| Compound | Space group | Theory | Result |
|---|---|---|---|
| Ag1 Pt9 Sc2 | P4/mmm, #123 | r2SCAN | n(Sc 3d) per atom summed over filled states 1.8; centre of gravity of the occupied Sc 3d states with respect to the Fermi energy -3.15 eV; n(Pt 5d) per atom summed over filled states 9.0; centre of gravity of the occupied Pt 5d states with respect to the Fermi energy -3.27 eV; n(Ag 4d) per atom summed over filled states 9.8; centre of gravity of the occupied Ag 4d states with respect to the Fermi energy -4.36 eV |
| WAl5 | P6322 | r2SCAN | interband contribution to ε2 at 3 eV 28; interband contribution to ε2 at 5 eV 16 |
| Ag1 Sn2 Sr1 | Cmcm, #63 | r2SCAN | unscreened Drude ħω_p 4.17 eV; minimum unscreened ħω_p over polarizations 3.44 eV; lowest volume plasmon energy Ep 11.54 eV; solar absorptance of an opaque sample 44 %; visible transmittance T_vis at a film thickness of 10 nm 25 %; hyperbolic bandwidth 0.00 eV |
| Bi2 Cu1 Pt7 Sb2 | I4/mmm, #139 | r2SCAN | shear modulus G 40.8 GPa; E 111 GPa; Poisson ratio 0.36; density 14 g/cm³; B 127 GPa; universal anisotropy 0.44 |
| F6 In1 Mo1 Zn1 | P312, #149 | r²SCAN+U | magnitude of the In quadrupole coupling constant 46.8 MHz; position of the highest-frequency peak in the indium NQR spectrum 7.80 MHz; principal EFG component Vzz at the Mo site 2.55 ×10²¹ V/m²; Mo quadrupolar asymmetry parameter ηQ 0.00; magnitude of the Mo quadrupole coupling constant 1.36 MHz; position of the highest-frequency peak in the molybdenum NQR spectrum 0.407 MHz |
| Ca1 Ga1 Pt1 Sn1 | Amm2, #38 | r2SCAN | volume per atom 20.8 A^3/atom |
| Br5 Cd1 Rb1 Sr1 | C2/c, #15 | r²SCAN+rVV10 | energy above the convex hull 80 meV atom⁻¹; energy of cohesion 3.19 eV/atom; density 3.75 g/cm³ |
| Fe5 Mn1 O24 P6 | P1, #1 | HSE06 | calculated smallest valence-to-conduction band separation at the same k-point 2.37 eV |